Simulation summary

According to hybrid DFT (HSE06), Ca1 O4 Y2 (100) (Pnma) (outermost layer half a layer of Ca, subsurface O, O, Y, YO, O, O, YO, Y, O, O, 2 Ca and O, from the bulk band edges) has a conduction band minimum below the vacuum level of -0.03 eV.

At the r²SCAN with HSE06 band edges level, Ge at the Sb position in Pt1 Sb1 Si1 (Pbca) (in the growth regime where the defect forms most readily) shows a defect formation energy at mid-gap of 0.41 eV.

At the DFT (r2SCAN) level, Ba1 Hf2 O5 (100) (C2/m) (outermost layer O, subsurface HfO, from the bulk band edges) shows a conduction band minimum below the vacuum level of 1.44 eV.

According to r²SCAN+rVV10 on a learned potential's paths, interstitial F diffusion in Ba5 F1 Sb3 (I4/mcm) (ion charge: -1, path: the easiest) has a migration barrier E$_m$ of 0.72 eV.

According to DFT (r2SCAN), Sc6 Si1 Te5 (C2/m) has a net magnetic moment μ of 0.08 μ_B/atom.

According to r²SCAN+rVV10, Ba8Pd3Ag (R-3m) has a monolayer strain on release from the crystal of 0.5 %, a basal spacing of the crystal of 7.26 Å and a shortest interlayer contact of 4.59 Å.

At the hybrid DFT (HSE06) level, the (210) surface of BaSr3O4 (Pm-3m) (ending in Sr2O2 over BaSrO2, from the bulk band edges) shows an ionization potential of 3.86 eV.

According to r²SCAN with HSE06 band edges, a missing O atom in Ga4 In12 Ir2 O15 (Pnn2) (Wyckoff 4c, x = 0.2, y = 0.56, z = 0.23, in the chemical potential limit that most favors the defect) (remark: By its imaginary polar vibration the perfect crystal would distort at 0 K, and these numbers are for the undistorted form) has a defect formation energy at the valence band maximum (q = +2) of -1.97 eV, a defect formation energy at the valence band maximum (q = +1) of -0.41 eV, a defect formation energy at the valence band maximum (q = 0) of 0.94 eV, a defect formation energy at the valence band maximum (q = -1) of 3.52 eV and a defect formation energy at the valence band maximum (q = -2) of 6.21 eV.

According to r²SCAN with HSE06 band edges, Si at the P position in zincblende BP (in the growth regime where the defect forms most readily) has a defect formation energy at mid-gap of 0.77 eV.

According to r²SCAN with HSE06 band edges, Li at the Ca position in fluorite CaF$_2$ has a donor level (+/0) above E$_v$ of 0.50 eV, a donor level (+/0) below E$_c$ of 8.95 eV, an acceptor level (0/−) above E$_v$ of 1.48 eV and an acceptor level (0/−) below E$_c$ of 7.97 eV.

According to r²SCAN with HSE06 band edges, the Mg self-interstitial in Mg1 O4 Te1 (P2/c) (remark: further charges may be stable) has a transition level (2+/0) above E$_v$ of 2.81 eV and a transition level (2+/0) below E$_c$ of 0.81 eV.

At the r²SCAN+rVV10 with HSE06 band edges level, a Cs-on-Ac antisite defect in Ac2 Cs2 Se6 Zr1 (C2/m) (in the growth regime where the defect forms most readily) (remark: further charges may be stable) shows a defect formation energy at mid-gap of 1.37 eV.

According to r²SCAN with HSE06 band edges, Zr at the Y position in Mo4 O15 Y2 (P2$_1$/c) (remark: further charges may be stable) has a photoluminescence linewidth at 300 K for recombination of a valence-band hole with the defect in charge state 0 of 0.71 eV.

At the PBE0 level, Y at the Hf position complexed with La at the Zr position in Hf1 O4 Zr1 (Pc) (long-range-ordered alloy) shows a transition level (0/2−) above E$_v$ of 1.46 eV.

According to hybrid DFT (HSE06), F1 La3 N4 Si1 (011) (Pnma) (outermost layer F, subsurface La, from the bulk band edges) has a conduction band minimum below the vacuum level of 0.06 eV.

At the hybrid DFT (HSE06) level, double perovskite NaNd$_2$IrO$_6$ (001) (outermost layer 1.5 O (out of 2 O), subsurface NaIr, from the bulk band edges) (remark: 4f levels left out) shows a conduction band minimum below the vacuum level of 4.51 eV.

At the hybrid DFT (HSE06) level, N on O's site next to Y on Ti's site in anatase TiO2 (I41/amd) (remark: N_O–Y_Ti(+6) may not be converged; the host may rearrange around N_O–Y_Ti(+6)) shows a μ$_{spin}$(q = +6) of 0 μB.

At the r²SCAN+U level, the (100) surface of K2Ni(H2P2O7)2·2H2O (P-1) (ending in H (out of HO) over O (out of HO) and K) shows an average surface stress (f$_{xx}$ + f$_{yy}$)/2 (positive in tension) of 0.1 N/m.

At the DFT (r2SCAN) level, the (011) surface of La6BO6N3 (Cmcm) (ending in ON (out of LaO2N) over LaO (out of LaO2N) and La) shows a specific surface energy of 0.91 J/m².

At the r²SCAN with HSE06 band edges level, Zn on Sn's site in ZnSn2O5 (Cmcm) (remark: further charges may be stable) shows a double acceptor level (−/2−) above E$_v$ of 1.76 eV and a double acceptor level (−/2−) below E$_c$ of 0.98 eV.

According to r²SCAN+rVV10 with HSE06 band edges, As at the S position in B1 S2 (P2$_1$/c) (4e (0.39, 0.74, 0.78), under optimal growth conditions for forming this defect) has a defect formation energy at the valence band maximum (q = +1) of 0.70 eV, a defect formation energy at the valence band maximum (q = 0) of 1.22 eV and a defect formation energy at the valence band maximum (q = -1) of 3.36 eV.

According to r²SCAN with HSE06 band edges, Co at the Zn position in wurtzite ZnSe (P6$_3$mc) (in the growth regime where the defect forms most readily) has a defect formation energy at the valence band maximum (q = +1) of 0.12 eV, a defect formation energy at the valence band maximum (q = 0) of 0.04 eV and a defect formation energy at the valence band maximum (q = -1) of 2.23 eV.

At the hybrid DFT (HSE06) level, Sr vacancy in Sr2GaNbO6 (I4/m) shows a transition level (0/2−) above E$_v$ of 0.76 eV and a transition level (0/2−) below E$_c$ of 4.20 eV.

At the r²SCAN with HSE06 band edges level, interstitial In in InF3 (R-3c) (in the growth that favours it most) (remark: further charges may be stable) shows a defect formation energy at mid-gap of -3.11 eV.